First-principles data

Compound  System  Theory  Remark  Reaction energy, ΔE [eV]
As DB (neighbors: 2 Ga, 1 Al) near the Al₂O₃/GaAs(001) interface (As-terminated GaAs)  1.0 Å into the GaAs from interface 2, the lower As-terminated (001) face of GaAs against Al2O3, total charge 0, reaction: As-H + H2O → As-OH + H2  r2SCAN+rVV10  one path at one site in one model; not checked against measurements  -0.23
near-interface O vacancy in SiO₂/Si(001)  0.0 Å into the Si from interface 1, total charge 0, reaction: Si-Si + NH3 → Si-NH2 + H-Si  HISS  one path at one site in one model; the bonds that change differ from those named; may include a change elsewhere in the stack; not checked against measurements  0.51